DFT results

We ran rev-vdW-DF2 on r2SCAN+rVV10 geometries on the reaction Si-OH + HBr → Si-Br + H2O of one molecule with one Si-OH bond in a-SiO2 with OH:Si = 1:6 (Si36O75H6 cell) (for cleavage of one typical Si–O bond of length 1.61 Å, Si center bound to 4 O, departing O bound to 1 H and 1 Si, Si–O–H angle 120°) (remark: the same calculation in r2SCAN+rVV10 missed its lab check on reaction energies; the glass is a bond-switching model) and found that its energy of reaction (referenced to the free gas and pristine glass, with the byproduct desorbed to the gas phase, negative when favorable) is 0.45 eV.

We ran HSE06-D3(BJ)//r2SCAN+rVV10 on the etch step (*Si)2(*SiF)CF + F(g) → (*Si)2CF2 + *SiF• (F• breaking the C-Si dimer bond, from the C side; C in place of the reacting Si atom) on Si(100)-(2×1):F with one F on each dimer atom (lateral cell area of 1.18 nm²) (remark: not checked against measurements) and found that its ΔE (separated reactants → product, best site) is -2.46 eV.

We ran RPBE//rev-vdW-DF2 on the reaction PFO* → PF* + O* on Pt(111) (remark: not checked against measurements) and found that its reaction energy at infinite separation of the adsorbed species is 0.89 eV.

When the reaction Hf-O + H2 → Hf-H + H-O of one molecule with one Hf-O bond in Hf2Si2O5N2 (amorphous) (for one 2.21 Å Hf–O bond chosen for its low-energy transition state, attacked Hf coordinated by 6 O, leaving O by 3 Hf, Hf–O–Hf angles 99° and 137° to that bond) is calculated with r2SCAN+rVV10 (remark: this method missed its lab check on reaction energies; a learned potential made the glass; other bonds change too; the search is unsure in glasses with a metal; the attacked bond doesn't fully break), the reaction energy relative to the gas-phase molecule and the pristine glass (negative = exothermic) is 0.18 eV.